Crystal & Case & Method & Remark & Result \\
\hline
GaAs:Be (F-43m, N_Be = 3.4×10²⁰ cm⁻³, 1.56% of Ga sites) & periodic dopants in charge state q = 0, undoped lattice parameters from r2SCAN, w/o SOC & LAK on r2SCAN geometries & not checked against measurements & band velocity relative to the undoped band's (corrected for the array's band folding, at the Fermi surface) 0.99; spectral weight kept by the unfolded band (at the Fermi surface) 99 %; share of the band on Be (at the Fermi surface) 0.4 %; share of the band on the replaced atom before doping (at the Fermi surface) 0.4 % \\
methyl-terminated amorphous SiO2 with residual OH (2.8 Si-CH3 and 1.4 OH per nm²), a model of SiOCH & reaction [C4H12NSi]* + Ru(C6H6)(chd) → [C4H12NSi]Ru(C6H6)* + chd (Ru(C6H6)(chd) = (benzene)(1,3-cyclohexadiene)ruthenium) at a full inhibitor layer of bis(dimethylamino)dimethylsilane (bound by SiMe2(NMe2)2 + H* → SiC4H12N* + C2H7N; 0.7 per nm²), lateral cell area: 1.45 nm² & ωB97M-V//r2SCAN+rVV10 & not checked against measurements; one patch of a glass that a learned potential made; the slab may have a lower form & reaction energy (from the separated reactants to the separated products) 2.01 eV \\